Crystal	Case	Method	Remark	Harmonic frequency [cm-1]
alpha-tin monoxide	N on the O site, charge -1, S4 but nearly D2d symmetry, local vibrational mode: the only one, 2-fold degenerate	RPBE at r2SCAN's lattice	its lab check passed, but had no case like this	555